We ran SCAN+rVV10 on C11b MoGe2 (remark: doubtful: it includes the strain energy of another functional's geometry) and found that its formation energy per atom is -0.2 eV per atom.

When a free-standing 2D crystal of Zr2SeTe3 (P-3m1, #164) (1-layer) is calculated with r²SCAN+SOC (remark: doubtful: it includes the strain energy of another functional's geometry), the formation energy per atom is -1.2 eV per atom.